At the r2SCAN+rVV10 level, MgInBi (Pnma) shows a single-crystal elastic constant C11 of 39.6 GPa, a single-crystal elastic constant C12 of 41.0 GPa, a single-crystal elastic constant C13 of 30.7 GPa, a single-crystal elastic constant C22 of 48.5 GPa, a single-crystal elastic constant C23 of 34.6 GPa and a single-crystal elastic constant C33 of 46.7 GPa.
According to r2SCAN meta-GGA, Zr2Ni6Cu (C2/m) has a single-crystal elastic constant C11 of 317 GPa, a single-crystal elastic constant C12 of 140 GPa, a single-crystal elastic constant C13 of 116 GPa, a single-crystal elastic constant C22 of 308 GPa, a single-crystal elastic constant C23 of 123 GPa and a single-crystal elastic constant C33 of 329 GPa.
At the r2SCAN+U level, MnV4O12 (P1) shows a single-crystal elastic constant C44 of 56.4 GPa, a single-crystal elastic constant C55 of 61.7 GPa, a single-crystal elastic constant C66 of 25.9 GPa, a single-crystal elastic constant C14 of 6.1 GPa, a single-crystal elastic constant C15 of 4.4 GPa and a single-crystal elastic constant C16 of 3.8 GPa.
At the r2SCAN meta-GGA level, Sr2LaNbO6 (P21/c) shows a single-crystal elastic constant C11 of 200 GPa, a single-crystal elastic constant C12 of 113 GPa, a single-crystal elastic constant C13 of 85.0 GPa, a single-crystal elastic constant C22 of 217 GPa, a single-crystal elastic constant C23 of 80.0 GPa and a single-crystal elastic constant C33 of 219 GPa.
At the r2SCAN meta-GGA level, Sc3MnPt4 (P4/mmm) shows a single-crystal elastic constant C11 of 188 GPa, a single-crystal elastic constant C12 of 138 GPa, a single-crystal elastic constant C13 of 142 GPa, a single-crystal elastic constant C33 of 169 GPa, a single-crystal elastic constant C44 of 61.7 GPa and a single-crystal elastic constant C66 of 69.7 GPa.
According to r2SCAN meta-GGA, Ba2GaTaO6 (Fm-3m) has a single-crystal elastic constant C11 of 255 GPa, a single-crystal elastic constant C12 of 131 GPa and a single-crystal elastic constant C44 of 122 GPa.
According to r2SCAN+rVV10, Zr3Te2S4 (P3m1) has a single-crystal elastic constant C11 of 107 GPa, a single-crystal elastic constant C12 of 23.0 GPa, a single-crystal elastic constant C13 of 9.8 GPa, a single-crystal elastic constant C33 of 36.5 GPa, a single-crystal elastic constant C44 of 9.9 GPa and a single-crystal elastic constant C14 of -3.3 GPa.
According to r2SCAN meta-GGA, FePd4 (I4/m) has a single-crystal elastic constant C11 of 242 GPa, a single-crystal elastic constant C12 of 142 GPa, a single-crystal elastic constant C13 of 168 GPa, a single-crystal elastic constant C33 of 219 GPa, a single-crystal elastic constant C44 of 84.8 GPa and a single-crystal elastic constant C66 of 65.8 GPa.
At the r2SCAN meta-GGA level, kyanite-type Al2GeO5 (P-1) shows a single-crystal elastic constant C24 of -3.7 GPa, a single-crystal elastic constant C25 of -1.6 GPa, a single-crystal elastic constant C26 of -5.0 GPa, a single-crystal elastic constant C34 of -1.3 GPa, a single-crystal elastic constant C35 of -17.4 GPa and a single-crystal elastic constant C36 of -1.1 GPa.
According to r2SCAN meta-GGA, Ni4RhPt (P4/mmm) has a single-crystal elastic constant C11 of 374 GPa, a single-crystal elastic constant C12 of 141 GPa, a single-crystal elastic constant C13 of 183 GPa, a single-crystal elastic constant C33 of 282 GPa, a single-crystal elastic constant C44 of 141 GPa and a single-crystal elastic constant C66 of 82.3 GPa.
According to r2SCAN meta-GGA, Ca4ZrPd5 (P4/mmm) has a single-crystal elastic constant C11 of 104 GPa, a single-crystal elastic constant C12 of 65.2 GPa, a single-crystal elastic constant C13 of 46.0 GPa, a single-crystal elastic constant C33 of 112 GPa, a single-crystal elastic constant C44 of 27.9 GPa and a single-crystal elastic constant C66 of 31.6 GPa.
At the r2SCAN+rVV10 level, C12H8N2O6U (Cc) shows a single-crystal elastic constant C46 of -0.3 GPa.
According to r2SCAN+rVV10, TcO3F (P21/c) has a single-crystal elastic constant C46 of 1.1 GPa.
At the r2SCAN meta-GGA level, MgAg2Ga3 (Cmmm) (remark: elastically unstable) shows a single-crystal elastic constant C11 of 74.1 GPa, a single-crystal elastic constant C12 of 59.2 GPa, a single-crystal elastic constant C13 of 50.4 GPa, a single-crystal elastic constant C22 of 88.2 GPa, a single-crystal elastic constant C23 of 75.8 GPa and a single-crystal elastic constant C33 of 101 GPa.
According to r2SCAN+rVV10, C18H12O14Yb2 (P-1) has a single-crystal elastic constant C24 of 6.7 GPa, a single-crystal elastic constant C25 of -8.5 GPa, a single-crystal elastic constant C26 of -8.4 GPa, a single-crystal elastic constant C34 of 23.5 GPa, a single-crystal elastic constant C35 of -12.5 GPa and a single-crystal elastic constant C36 of 9.5 GPa.
According to r2SCAN+U, Mg6CoVO8 (P4/mmm) has a single-crystal elastic constant C11 of 324 GPa, a single-crystal elastic constant C12 of 94.0 GPa, a single-crystal elastic constant C13 of 98.2 GPa, a single-crystal elastic constant C33 of 321 GPa, a single-crystal elastic constant C44 of 131 GPa and a single-crystal elastic constant C66 of 129 GPa.
At the r2SCAN meta-GGA level, Rb2Pb2Ge2O7 (P-3m1) shows a single-crystal elastic constant C11 of 106 GPa, a single-crystal elastic constant C12 of 40.0 GPa, a single-crystal elastic constant C13 of 13.3 GPa, a single-crystal elastic constant C33 of 58.1 GPa, a single-crystal elastic constant C44 of 16.5 GPa and a single-crystal elastic constant C14 of -4.1 GPa.
According to r2SCAN meta-GGA, Ag2TeO3 (silver tellurite) (P21/c) has a single-crystal elastic constant C46 of 0.3 GPa.
At the r2SCAN meta-GGA level, MoPt2-type VPt2 shows a single-crystal elastic constant C44 of 163 GPa, a single-crystal elastic constant C55 of 78.1 GPa and a single-crystal elastic constant C66 of 154 GPa.
According to r2SCAN meta-GGA, Zr2GeTe (R3m) has a single-crystal elastic constant C11 of 159 GPa, a single-crystal elastic constant C12 of 58.7 GPa, a single-crystal elastic constant C13 of 79.7 GPa, a single-crystal elastic constant C33 of 171 GPa, a single-crystal elastic constant C44 of 89.4 GPa and a single-crystal elastic constant C14 of -18.4 GPa.
According to r2SCAN meta-GGA, Pt5Ge (C2/m) has a single-crystal elastic constant C46 of -19.0 GPa.
According to r2SCAN meta-GGA, PdCu5Zn4 (C2/m) has a single-crystal elastic constant C11 of 218 GPa, a single-crystal elastic constant C12 of 129 GPa, a single-crystal elastic constant C13 of 84.4 GPa, a single-crystal elastic constant C22 of 169 GPa, a single-crystal elastic constant C23 of 128 GPa and a single-crystal elastic constant C33 of 211 GPa.
According to r2SCAN meta-GGA, HoCu2In (Fm-3m) has a single-crystal elastic constant C11 of 144 GPa, a single-crystal elastic constant C12 of 75.0 GPa and a single-crystal elastic constant C44 of 55.3 GPa.
At the r2SCAN+rVV10 level, Al3AsSe3 (Cm) shows a single-crystal elastic constant C44 of 34.4 GPa, a single-crystal elastic constant C55 of 24.6 GPa, a single-crystal elastic constant C66 of 18.4 GPa, a single-crystal elastic constant C15 of -1.1 GPa, a single-crystal elastic constant C25 of 5.3 GPa and a single-crystal elastic constant C35 of -12.5 GPa.
At the r2SCAN meta-GGA level, Sr(OH)Br (strontium hydroxide bromide) (C2/m) shows a single-crystal elastic constant C46 of 1.0 GPa.
According to r2SCAN+U, SrCrF5 (P212121) has a single-crystal elastic constant C11 of 43.6 GPa, a single-crystal elastic constant C12 of 24.3 GPa, a single-crystal elastic constant C13 of 31.3 GPa, a single-crystal elastic constant C22 of 50.5 GPa, a single-crystal elastic constant C23 of 38.2 GPa and a single-crystal elastic constant C33 of 93.1 GPa.
According to r2SCAN meta-GGA, Sr3Cu4Zn2 (C2/m) has a single-crystal elastic constant C44 of 19.6 GPa, a single-crystal elastic constant C55 of 17.9 GPa, a single-crystal elastic constant C66 of 18.7 GPa, a single-crystal elastic constant C15 of -6.3 GPa, a single-crystal elastic constant C25 of -5.4 GPa and a single-crystal elastic constant C35 of -6.6 GPa.
At the r2SCAN meta-GGA level, Ta3Al (Cmcm) shows a single-crystal elastic constant C11 of 273 GPa, a single-crystal elastic constant C12 of 130 GPa, a single-crystal elastic constant C13 of 157 GPa, a single-crystal elastic constant C22 of 329 GPa, a single-crystal elastic constant C23 of 92.6 GPa and a single-crystal elastic constant C33 of 341 GPa.
According to r2SCAN meta-GGA, Mg5Ag4Zn2 (P-1) has a single-crystal elastic constant C44 of 37.7 GPa, a single-crystal elastic constant C55 of 52.2 GPa, a single-crystal elastic constant C66 of 14.7 GPa, a single-crystal elastic constant C14 of 13.4 GPa, a single-crystal elastic constant C15 of -0.7 GPa and a single-crystal elastic constant C16 of 0.9 GPa.
According to r2SCAN meta-GGA, TmCu4Ag (F-43m) has a single-crystal elastic constant C11 of 183 GPa, a single-crystal elastic constant C12 of 95.3 GPa and a single-crystal elastic constant C44 of 45.7 GPa.
At the r2SCAN+U level, K2Fe(SO4)2·2H2O (P-1) shows a single-crystal elastic constant C45 of -5.7 GPa, a single-crystal elastic constant C46 of -1.1 GPa and a single-crystal elastic constant C56 of 2.9 GPa.
At the r2SCAN+rVV10 level, C10H12Br10S8 (P-1) shows a single-crystal elastic constant C45 of -2.7 GPa, a single-crystal elastic constant C46 of -0.5 GPa and a single-crystal elastic constant C56 of 0.6 GPa.